wurtzite ZnO (P6_3mc, hexagonal), phosphorus-for-oxygen substitution (P_O), μ_tot(q = +4) = 1 μB, μ_tot(q = +3) = 0 μB / DD-r2SCAN (remark: it has rearranged away from the named sites; one charge is never the lowest (negative U); the same atoms are lower as another defect; an unsure charge correction; one vibration describes it poorly; such barriers missed their lab check, and real ones can be far lower) / Eb (Marcus), electron capture, q = +4 0.14 eV / classical thermal barrier for hole capture from the 1D configuration-coordinate model, starting charge state +3 0.02 eV / hole capture barrier from Marcus theory (initial charge state +3) 0.01 eV
zinc-blende InP (F-43m, cubic), chromium-for-indium substitution (Cr_In), μ_tot(q = 0) = 3 μB, μ_tot(q = -1) = 4 μB / DFT (r2SCAN) (remark: such barriers missed their lab check, and real ones can be far lower) / Eb (Marcus), electron capture, q = 0 0.00 eV / hole capture barrier from Marcus theory (initial charge state -1) 0.75 eV
cubic GaAs, tin-vacancy pair (Sn_Ga–V_As), μ_tot(q = 0) = 0 μB, μ_tot(q = -1) = 1 μB / HISS (remark: the same atoms are lower as another defect; other motions may carry the capture; such barriers missed their lab check, and real ones can be far lower) / hole capture barrier from Marcus theory (initial charge state -1) 0.48 eV
bixbyite In2O3 (Ia-3), N on O's site, net spin 0 μB at charge +1 and 1 μB at charge 0 / HISS (remark: one charge is never the lowest (negative U); a lower electronic state was found; one vibration describes it poorly; from an extrapolated curve; such barriers missed their lab check, and real ones can be far lower) / Eb (Marcus), electron capture, q = +1 0.20 eV
zinc-blende SiGe, gold-for-silicon substitution (Au_Si), ordered-alloy cell, N↑ − N↓ equivalent to 1 μB with defect charge 0 and 0 μB with defect charge -1 / HISS (remark: the spin is unsure; a lower electronic state was found; such barriers missed their lab check, and real ones can be far lower) / Eb (Marcus), electron capture, q = 0 0.67 eV / hole capture barrier from Marcus theory (initial charge state -1) 0.39 eV
β-Ga2O3 (C2/m), vacancy of Ga next to interstitial H, on the Ga site with 4 O neighbours at a mean 1.84 Å, net spin 2 μB at charge 0 and 1 μB at charge -1, in a metastable form at charge 0 / hybrid DFT (HSE06) (remark: one charge is never the lowest (negative U); the spin is unsure; the carrier changes its orbital on the way; the host also self-traps holes; such barriers missed their lab check, and real ones can be far lower) / hole capture barrier from Marcus theory (initial charge state -1) 0.01 eV
C-type Y2O3, nickel-for-yttrium substitution (Ni_Y), yttrium site having 6 oxygen neighbours, mean distance 2.28 Å, excess of spin-up over spin-down worth 1 μB at charge +2 and 0 μB at charge +1, charge +2 relaxed to a metastable form / hybrid DFT (HSE06) (remark: the same atoms are lower as another defect; the host also self-traps holes; from an extrapolated curve; such barriers missed their lab check, and real ones can be far lower) / hole capture barrier from Marcus theory (initial charge state +1) 0.17 eV
rutile SnO2, phosphorus-for-oxygen substitution (P_O), spin magnetic moments of 0 and 1 μB in charge states +7 and +6, respectively, metastable in charge state +6 / DFT (r2SCAN) (remark: it has rearranged away from the named sites; one charge is never the lowest (negative U); an unsure charge correction; from an extrapolated curve; such barriers missed their lab check, and real ones can be far lower) / Eb (Marcus), electron capture, q = +7 0.19 eV / hole capture barrier from Marcus theory (initial charge state +6) 0.04 eV